Computed values

With harmonic transition-state theory on r²SCAN+rVV10//rev-vdW-DF2, we obtain for acetylacetonate release AlH(acac)* → AlH* + acac* on copper (111) (acac: acetylacetonate) (remark: the same calculation in rev-vdW-DF2 missed its lab check on barriers) a 200 °C forward rate constant, log10(k/s⁻¹) of -7.9, a 300 °C forward rate constant, log10(k/s⁻¹) of -4.1, a 400 °C forward rate constant, log10(k/s⁻¹) of -1.5 and a log₁₀(k_−1/s⁻¹), reverse step, per site with θ = 1 for each reacting adsorbate, T = 300 °C of 11.7.
With RPBE, we obtain for AsH₃ adsorbate on the clean (111) surface of rhodium (coverage 1.01 per nm², intact) (remark: at best metastable, as a reacted form is lower in r2SCAN+rVV10) a shortest As_ads–Rh_surf bond distance of 2.39 Å.
With optB88-vdW//r²SCAN+rVV10, we obtain for the reaction SiH3Cl → SiH3* + Cl* (opening one of the surface's Si-Si bonds) on Cl-terminated Si(100)-(2×1), one Cl per surface dimer atom (1.18 nm² cell) (remark: r2SCAN+rVV10 missed its lab check on barriers) an activation barrier from the adsorbed state of 2.82 eV and a ΔETS (vs. separated reactants) of 2.55 eV.
Calculations on Pbca-phase ZrO₂:Ge (Ge on 6.25% of cation sites) containing uncompensated vacancies on 3.12% of O sites (stress-free, one quasi-random Zr30Ge2O62 cell) with HSE06 on r²SCAN+rVV10 geometries (remark: not checked against measurements) yield a calculated electronic band gap (counting any defect levels) of 3.61 eV.
With r²SCAN+rVV10, we obtain for the reaction SiMe2(nBu)(NMe2) → C8H20NSi* + H* (by C-H scission; SiMe2(nBu)(NMe2) = butyl(dimethylamino)dimethylsilane) on bare W(110) surface (1.13 nm² cell) (remark: crowded by its periodic images) a C–H separation at the saddle point for the bond that breaks of 1.39 Å, a lower limit of the transition-state imaginary frequency of 951 cm-1 and a ZPE contribution to the energy of the transition state measured from the separated reactants of -0.16 eV.
Calculations on adsorption system of SF₆ on hydroxylated TiO₂(001) (anatase), 4.7 terminal OH nm^-2 (coverage 0.78 per nm², intact) with r²SCAN+rVV10 (remark: the real surface's reconstruction is left out) yield a nearest nonbonded approach of adsorbate F to surface Ti of 3.21 Å and a largest S-F bond length change upon adsorption of 0.011 Å.
With r²SCAN+rVV10, we obtain for the reaction O-H* + Hf(NEtMe)4 → O-Hf(NEtMe)3* + HNEtMe (first ligand exchange) on hydroxylated monoclinic ZrO2(001), with 7.5 bridging OH per nm² (1.07 nm² cell) a new Hf-O bond length in the product of 1.95 Å.
Calculations on the reaction PtF2* + H* → PtF* + HF* on Si-terminated PtSi(011) (axes b < a < c) with harmonic transition-state theory on rev-vdW-DF2 (remark: this method missed its lab check on barriers; only an estimate, as no saddle converged; further bonds break past the saddle) yield a log₁₀(k_−1/s⁻¹), reverse step, per site with θ = 1 for each reacting adsorbate, T = 300 °C of 0.8.
With rev-vdW-DF2, we obtain for the loss of one H atom from adsorbed CHC to the Mo(321) surface, leaving C2* and H* (remark: this method missed its lab check) a reaction barrier measured from the adsorbed reactant of 0.73 eV.
Calculations on an O vacancy with added 2 H near the interface of orthorhombic Hf0.5Zr0.5O2(100) on amorphous SiO2 (0.7 Å into the orthorhombic Hf0.5Zr0.5O2 from interface 1) with HSE06 hybrid DFT (remark: one site in one model; the passivant doesn't stay bonded at the defect; its depth differs with its charge; this method missed its lab check) yield a trap level Et(+4/+2) referenced to EV of orthorhombic Hf₀.₅Zr₀.₅O₂ of 2.65 eV.
With DFT-LDA, we obtain for SrTiO₃ (perovskite, 8 f.u. cell, 4 La in place of Sr, 4 Ga in place of Ti) (one quasi-random cell, stress-free, space group P1, pseudocubic axes a ≤ b ≤ c) (remark: not checked against measurements) a lattice parameter a of 3.837 Å, a unit cell parameter b of 3.848 Å, a unit-cell dimension c of 3.868 Å, a V per formula unit of 57.10 Å³, a ⟨B–X–B⟩ angle (B = octahedral cation, X = bridging anion) of 164.0 degrees and a largest departure of a unit-cell angle from 90° of 0.4 degrees.
With B3LYP-D4/C-PCM with no outer waters, we obtain for [Co(S₂O₃)(H₂O)₅] in water (octahedral, quartet, ligand bound by 1 S; ligand, in any protonation state: thiosulfate) a r(O–H) for the most positive H of 0.971 Å, a ZPE of 363.7 kJ mol⁻¹ and a coordination number of the Co center of 6.
With rev-vdW-DF2//r²SCAN+rVV10, we obtain for the reaction N-H* + ZnEt2 → N-ZnEt* + C2H6 (first ligand exchange) on β-Si₃N₄(0001) with 6.0 surface NH₂ and 6.0 surface NH species per square nanometre (1.50 nm² cell) (remark: not checked against measurements) a reactant adsorption energy (negative if bound) of -0.52 eV, an energy of reaction between isolated reactants and isolated products of -0.85 eV, an energy change from the separated reactants to the separated products, at the energetically preferred site found of -1.03 eV, an energy change from separated reactants to products still adsorbed on the surface of -1.06 eV and an energy needed to release the adsorbed product into the gas phase of 0.21 eV.
Calculations on an In atom (bonded to 5 O; 3.31 Å from the defect) at interstitial H (charge -1; as H on metal; nearest metals Zn at 1.8 Å, In at 1.9 Å, Zn at 2.4 Å, In at 3.3 Å and Zn at 3.4 Å) in amorphous In-Ga-Zn oxide (In:Ga:Zn = 2:1:2) with r2SCAN meta-GGA (remark: such values missed their lab check, which had only other elements; a learned potential made the glass; usually not the lowest form at this charge) yield an indium-115 quadrupolar coupling C_Q of 363 MHz and an EFG tensor asymmetry of 0.52.
Calculations on an In atom (bonded to 4 O and 1 H; to 5 O without the defect; 2.32 Å from the defect) at an O vacancy holding two H (charge +2; as one H on metal and a hydroxyl; the missing O was bonded to 4 In; nearest metals In at 2.3 Å, In at 2.3 Å, In at 2.3 Å, In at 2.6 Å and Ga at 3.6 Å) in underdense amorphous InGaZnO₄ of density 5.53 g/cm³ with r2SCAN meta-GGA (remark: such values missed their lab check, which had only other elements; a learned potential made the glass) yield an indium-115 quadrupolar coupling C_Q of 267 MHz and an EFG tensor asymmetry of 0.69.
With LAK, we obtain for TaNiAs [Pnma] (r2SCAN structure, axes b < a < c) a specific Sharvin conductance, (001) plane of 0.148 ×10¹⁵ S/m², a specific Sharvin conductance, (100) plane of 0.156 ×10¹⁵ S/m², a specific Sharvin conductance, (010) plane of 0.150 ×10¹⁵ S/m², a specific Sharvin conductance, (110) plane of 0.153 ×10¹⁵ S/m², a specific Sharvin conductance, (101) plane of 0.157 ×10¹⁵ S/m² and a specific Sharvin conductance, (011) plane of 0.149 ×10¹⁵ S/m².